K3NbBr2Cl6 (C2/m) by r²SCAN+rVV10 shifted to the HSE06 gap => refractive index extrapolated to infinite wavelength 1.86, high-frequency dielectric constant ε∞ 3.47, n at 589 nm 2.17, long-wavelength Δn 0.054, Δn at 589 nm 0.165, photon energy hν at the 1 per micron onset of direct absorption 2.10 eV
Tl3Tb2YTe6 (C2/m) by r²SCAN+rVV10 shifted to the HSE06 gap => refractive index extrapolated to infinite wavelength 3.00, high-frequency dielectric constant ε∞ 9.02, n at 589 nm 3.51, long-wavelength Δn 0.070, Δn at 589 nm 0.073, photon energy hν at the 1 per micron onset of direct absorption 2.33 eV
KTP-type KCr(PO4)F by r²SCAN+U shifted to the HSE06 gap => refractive index extrapolated to infinite wavelength 1.64, high-frequency dielectric constant ε∞ 2.70, n at 589 nm 1.66, long-wavelength Δn 0.008, Δn at 589 nm 0.010, Abbe's number 46
K2Pa2NpSe6 (C2/m) by r²SCAN+rVV10 shifted to the HSE06 gap => refractive index extrapolated to infinite wavelength 3.13, high-frequency dielectric constant ε∞ 9.78, n at 589 nm 2.54, long-wavelength Δn 1.298, Δn at 589 nm 0.526, photon energy hν at the 1 per micron onset of direct absorption 0.39 eV
Mg2In3TiS8 (R-3m) by r²SCAN shifted to the HSE06 gap => refractive index extrapolated to infinite wavelength 2.37, high-frequency dielectric constant ε∞ 5.63, n at 589 nm 2.61, long-wavelength Δn 0.109, Δn at 589 nm 0.214, photon energy hν at the 1 per micron onset of direct absorption 2.02 eV
Na2NiCoF6 (P2_1/c) by r²SCAN+U shifted to the HSE06 gap => refractive index extrapolated to infinite wavelength 1.47, high-frequency dielectric constant ε∞ 2.17, n at 589 nm 1.48, long-wavelength Δn 0.001, Δn at 589 nm 0.001, Abbe's number 69
PbH4Se (Cmcm) by r²SCAN+rVV10 shifted to the HSE06 gap => refractive index extrapolated to infinite wavelength 2.47, high-frequency dielectric constant ε∞ 6.09, n at 589 nm 2.82, long-wavelength Δn 0.666, Δn at 589 nm 1.158, Abbe's number 3.9
Tl2HoErSe4 (P2/m) by r²SCAN+rVV10 shifted to the HSE06 gap => refractive index extrapolated to infinite wavelength 2.73, high-frequency dielectric constant ε∞ 7.45, n at 589 nm 2.97, long-wavelength Δn 0.107, Δn at 589 nm 0.137, photon energy hν at the 1 per micron onset of direct absorption 2.98 eV
C30H36B2O4 (P-1) by r²SCAN+rVV10 shifted to the HSE06 gap => refractive index extrapolated to infinite wavelength 1.76, high-frequency dielectric constant ε∞ 3.08, n at 589 nm 1.81, long-wavelength Δn 0.344, Δn at 589 nm 0.411, Abbe's number 19
C16H28Co2N2O22P4 (P-1) by r²SCAN+rVV10 shifted to the HSE06 gap => refractive index extrapolated to infinite wavelength 1.64, high-frequency dielectric constant ε∞ 2.70, n at 589 nm 1.66, long-wavelength Δn 0.185, Δn at 589 nm 0.199, Abbe's number 45
CaMnOS (Cmc21) by r²SCAN shifted to the HSE06 gap => refractive index extrapolated to infinite wavelength 2.11, high-frequency dielectric constant ε∞ 4.45, n at 589 nm 2.19, long-wavelength Δn 0.107, Δn at 589 nm 0.133, Abbe's number 18
Rb2NaAsCl6 (I4/m) by r²SCAN+rVV10 shifted to the HSE06 gap => refractive index extrapolated to infinite wavelength 1.87, high-frequency dielectric constant ε∞ 3.51, n at 589 nm 1.94, long-wavelength Δn 0.006, Δn at 589 nm 0.008, Abbe's number 19
PaO2F (P3m1) by r²SCAN shifted to the HSE06 gap => refractive index extrapolated to infinite wavelength 2.03, high-frequency dielectric constant ε∞ 4.11, n at 589 nm 2.08, long-wavelength Δn 0.179, Δn at 589 nm 0.187, Abbe's number 29
AgBi6O4(PO4)4 (P-1) by r²SCAN shifted to the HSE06 gap => refractive index extrapolated to infinite wavelength 2.09, high-frequency dielectric constant ε∞ 4.39, n at 589 nm 2.25, long-wavelength Δn 0.108, Δn at 589 nm 0.415, photon energy hν at the 1 per micron onset of direct absorption 1.95 eV
La2Bi7O14 (P1) by r²SCAN shifted to the HSE06 gap => refractive index extrapolated to infinite wavelength 2.35, high-frequency dielectric constant ε∞ 5.53, n at 589 nm 2.17, long-wavelength Δn 0.291, Δn at 589 nm 0.378, photon energy hν at the 1 per micron onset of direct absorption 1.26 eV
C4H18B10N2 (C2/c) by r²SCAN+rVV10 shifted to the HSE06 gap => refractive index extrapolated to infinite wavelength 1.87, high-frequency dielectric constant ε∞ 3.50, n at 589 nm 1.93, long-wavelength Δn 0.366, Δn at 589 nm 0.440, Abbe's number 19
YAl2N3 (Cmc21) by r²SCAN shifted to the HSE06 gap => refractive index extrapolated to infinite wavelength 2.18, high-frequency dielectric constant ε∞ 4.76, n at 589 nm 2.25, long-wavelength Δn 0.040, Δn at 589 nm 0.041, Abbe's number 26
Fr2AgSbCl6 (Fm-3m) by r²SCAN+rVV10 shifted to the HSE06 gap => refractive index extrapolated to infinite wavelength 2.09, high-frequency dielectric constant ε∞ 4.35, n at 589 nm 2.23, photon energy hν at the 1 per micron onset of direct absorption 3.27 eV, calculated absorption onset relative to the band gap 1.09 eV, photon energy hν at the 10 per micron onset of direct absorption 3.27 eV
TlGd(SeO4)2 (P-3m1) by r²SCAN shifted to the HSE06 gap => refractive index extrapolated to infinite wavelength 1.71, high-frequency dielectric constant ε∞ 2.92, n at 589 nm 1.73, long-wavelength Δn 0.033, Δn at 589 nm 0.033, Abbe's number 42
Fr2RbSbBr6 (Fm-3m) by r²SCAN+rVV10 shifted to the HSE06 gap => refractive index extrapolated to infinite wavelength 1.89, high-frequency dielectric constant ε∞ 3.56, n at 589 nm 1.97, Abbe's number 14, photon energy hν at the 1 per micron onset of direct absorption 3.57 eV, calculated absorption onset relative to the band gap 0.00 eV
Cs3NaZn2Cl8 (P-3m1) by r²SCAN+rVV10 shifted to the HSE06 gap => refractive index extrapolated to infinite wavelength 1.64, high-frequency dielectric constant ε∞ 2.71, n at 589 nm 1.66, long-wavelength Δn 0.024, Δn at 589 nm 0.026, Abbe's number 48
Rb3K3MgCl8 (R-3m) by r²SCAN+rVV10 shifted to the HSE06 gap => refractive index extrapolated to infinite wavelength 1.53, high-frequency dielectric constant ε∞ 2.35, n at 589 nm 1.55, long-wavelength Δn 0.004, Δn at 589 nm 0.004, Abbe's number 51
Rb3K3CaBr8 (R-3m) by r²SCAN+rVV10 shifted to the HSE06 gap => refractive index extrapolated to infinite wavelength 1.60, high-frequency dielectric constant ε∞ 2.55, n at 589 nm 1.62, long-wavelength Δn 0.003, Δn at 589 nm 0.003, Abbe's number 38
C12H9AgN4O3 (P-1) by r²SCAN+rVV10 shifted to the HSE06 gap => refractive index extrapolated to infinite wavelength 1.87, high-frequency dielectric constant ε∞ 3.48, n at 589 nm 1.93, long-wavelength Δn 0.429, Δn at 589 nm 0.511, Abbe's number 16
Ba3CrHf2O9 (C2/m) by r²SCAN+U shifted to the HSE06 gap => refractive index extrapolated to infinite wavelength 2.13, high-frequency dielectric constant ε∞ 4.55, n at 589 nm 2.22, long-wavelength Δn 0.104, Δn at 589 nm 0.166, photon energy hν at the 1 per micron onset of direct absorption 2.69 eV
Ca4FeN4 (Ibca) by r²SCAN shifted to the HSE06 gap => refractive index extrapolated to infinite wavelength 2.65, high-frequency dielectric constant ε∞ 7.04, n at 589 nm 3.31, long-wavelength Δn 0.164, Δn at 589 nm 0.179, photon energy hν at the 1 per micron onset of direct absorption 1.92 eV
Fr2LiLaBr6 (Fm-3m) by r²SCAN+rVV10 shifted to the HSE06 gap => refractive index extrapolated to infinite wavelength 1.80, high-frequency dielectric constant ε∞ 3.25, n at 589 nm 1.84, Abbe's number 33, photon energy hν at the 1 per micron onset of direct absorption 5.42 eV, calculated absorption onset relative to the band gap 0.08 eV
Gd2Te4SO14 (P-1) by r²SCAN shifted to the HSE06 gap => refractive index extrapolated to infinite wavelength 1.97, high-frequency dielectric constant ε∞ 3.88, n at 589 nm 2.01, long-wavelength Δn 0.104, Δn at 589 nm 0.115, Abbe's number 31
OF2 (Pnma) by r²SCAN+rVV10 shifted to the HSE06 gap => refractive index extrapolated to infinite wavelength 1.43, high-frequency dielectric constant ε∞ 2.05, n at 589 nm 1.44, long-wavelength Δn 0.331, Δn at 589 nm 0.342, Abbe's number 71
SrBi2O6 (P-31m) by r²SCAN shifted to the HSE06 gap => refractive index extrapolated to infinite wavelength 2.01, high-frequency dielectric constant ε∞ 4.04, n at 589 nm 2.10, long-wavelength Δn 0.083, Δn at 589 nm 0.087, Abbe's number 14
CoSn(SO4)2 (P-1) by r²SCAN+U shifted to the HSE06 gap => refractive index extrapolated to infinite wavelength 1.78, high-frequency dielectric constant ε∞ 3.19, n at 589 nm 1.81, long-wavelength Δn 0.033, Δn at 589 nm 0.032, Abbe's number 40
Sr(ClO3)2 (strontium chlorate) (Fdd2) by r²SCAN shifted to the HSE06 gap => refractive index extrapolated to infinite wavelength 1.66, high-frequency dielectric constant ε∞ 2.76, n at 589 nm 1.68, long-wavelength Δn 0.080, Δn at 589 nm 0.084, Abbe's number 56